Compound & Case & Theory & Remark & Result \\
\hline
amorphous InGaZnO4 & O atom (of a hydroxyl; neighbours In at 2.15 Å (which has 6 O), In at 2.25 Å (6 O), In at 2.51 Å (6 O); H at 0.991 Å; 0.99 Å from the defect) at interstitial H (charge +1; as a hydroxyl; nearest metals In at 2.5 Å, In at 2.7 Å, Ga at 2.7 Å, Ga at 2.9 Å and In at 3.1 Å), 1 eV broadening, energy scale calibrated to ZnO's measured peak & LAK with a full core hole on r2SCAN geometries & not checked against measurements; a learned potential made the glass & oxygen K-edge photoabsorption cross section at peak 1 of 3 1.15 Mb; O K-edge absorption cross section at the 2nd of 3 peaks 0.93 Mb; oxygen K-edge X-ray absorption cross section at peak 3 of 3 1.17 Mb \\
amorphous In-Ga-Zn oxide (In:Ga:Zn = 3:1:1) & O atom (neighbours In at 2.11 Å (which has 5 O), In at 2.14 Å (6 O), In at 2.18 Å (6 O), In at 2.31 Å (4 O); 2.59 Å from the defect) at an O vacancy (charge 0; the missing O was bonded to 4 In; nearest metals In at 1.9 Å, In at 2.0 Å, In at 2.6 Å, In at 2.6 Å and In at 3.6 Å), 1 eV broadening, energy scale calibrated to ZnO's measured peak & r2SCAN with half a core hole & not checked against measurements; a learned potential made the glass & oxygen K-edge photoabsorption cross section at peak 1 of 4 1.12 Mb; O K-edge absorption cross section at the 2nd of 4 peaks 0.79 Mb; oxygen K-edge X-ray absorption cross section at peak 3 of 4 0.84 Mb; cross section at the 4th of 4 maxima in the O K-edge XANES 0.74 Mb \\
amorphous indium zinc oxide with an atomic In:Zn ratio of 1:3 & O atom (neighbours Zn at 1.87 Å (which has 3 O), Zn at 2.06 Å (5 O), In at 2.09 Å (5 O), Zn at 2.13 Å (5 O); 2.45 Å from the defect) at an O vacancy (charge +2; the missing O was bonded to 1 In and 3 Zn; nearest metals Zn at 2.0 Å, Zn at 2.3 Å, In at 2.6 Å, Zn at 2.7 Å and Zn at 3.3 Å), broadened by 1 eV, energy scale aligned to the experimental peak of ZnO & r2SCAN with a full core hole & not checked against measurements; a learned potential made the glass & oxygen K-edge photoabsorption cross section at peak 1 of 3 1.00 Mb; O K-edge absorption cross section at the 2nd of 3 peaks 0.65 Mb; oxygen K-edge X-ray absorption cross section at peak 3 of 3 0.45 Mb \\
amorphous indium gallium zinc oxide with an atomic ratio of In:Ga:Zn = 10:1:1 & O atom (of a hydroxyl; neighbours In at 2.24 Å (which has 6 O), In at 2.28 Å (6 O), In at 2.36 Å (6 O); H at 0.974 Å; 0.97 Å from the defect) at interstitial H (charge +1; as a hydroxyl; nearest metals In at 2.5 Å, In at 2.6 Å, In at 2.7 Å, In at 2.9 Å and In at 3.1 Å), broadened by 1 eV, energy scale aligned to the experimental peak of ZnO & r2SCAN with a full core hole & not checked against measurements; a learned potential made the glass; includes a lasting rearrangement of the glass & O K-edge XAS cross section at the maximum of the sole peak 1.50 Mb \\